Computed values

Q: What does B2GP-PLYP-D3(BJ)//ωB97X-D3(BJ) give for gaseous MoCl(NH2) (name: amidochloromolybdenum) (remark: not checked against measurements; a ground state's spin is unsure)?
A: The adiabatic electron affinity is 1.12 eV and the anion VDE is 1.59 eV.

Task: estimate the B2GP-PLYP-D3(BJ)//ωB97X-D3(BJ) result for gaseous FeBr(CO)3 (name: bromotricarbonyliron) (remark: not checked against measurements; a ground state's spin is unsure; spin-contaminated).
Answer: adiabatic electron affinity 2.04 eV

Task: estimate the ωB97M-V//ωB97X-D3(BJ) result for gaseous ZnEt(NHtBu) (name: (tert-butylamido)(ethyl)zinc) (remark: not checked against measurements; the ion is at best metastable).
Answer: adiabatic electron affinity -0.34 eV and anion VDE 0.36 eV

Q: What does ωB97M-V//ωB97X-D3(BJ) give for gaseous C10H15 (SMILES C[C](C)C1=CC=C(C)CC1) (remark: not checked against measurements)?
A: The adiabatic electron affinity is 0.52 eV.

Task: estimate the ωB97M-V//ωB97X-D3(BJ) result for gaseous SnCl(SMe2) (name: chloro(dimethyl sulfide)tin) (remark: not checked against measurements).
Answer: AEA (anion consists of loosely bound fragments) 0.91 eV

Q: What does ωB97M-V//ωB97X-D3(BJ) give for gaseous MoCl4(SH) (name: tetrachloro(sulfanyl)molybdenum) (remark: not checked against measurements)?
A: The adiabatic electron affinity is 4.14 eV.

Q: What does CCSD(T)//ωB97X-D3(BJ) give for gaseous C2F5CN (name: pentafluoropropionitrile) (remark: not checked against measurements)?
A: The adiabatic EA (large bond elongation in the anion) is 0.27 eV and the negative-ion vertical detachment energy (ion considerably stretched) is 2.82 eV.

Q: What does ωB97M-V//ωB97X-D3(BJ) give for gaseous SnMe3(GeH3) (name: (germyl)trimethyltin) (remark: not checked against measurements; the ion is at best metastable)?
A: The adiabatic electron affinity is -0.13 eV and the anion VDE is 1.16 eV.

Task: estimate the r²SCAN-D4//ωB97X-D3(BJ) result for gaseous NiCl (name: nickel monochloride) (remark: not checked against measurements; a ground state's spin is unsure).
Answer: adiabatic electron affinity 1.64 eV

Q: What does r²SCAN-D4//ωB97X-D3(BJ) give for gaseous MoF (name: molybdenum monofluoride) (remark: not checked against measurements; a ground state's spin is unsure)?
A: The adiabatic electron affinity is 0.61 eV and the anion VDE is 0.64 eV.

Task: estimate the B2GP-PLYP-D3(BJ)//ωB97X-D3(BJ) result for gaseous ZnMe(SiMe3) (name: methyl(trimethylsilyl)zinc) (remark: not checked against measurements; the ion is at best metastable).
Answer: adiabatic electron affinity -0.32 eV and anion VDE 0.20 eV

Q: What does ωB97M-V//ωB97X-D3(BJ) give for gaseous CH2NO2 (remark: not checked against measurements)?
A: The adiabatic electron affinity is 2.48 eV.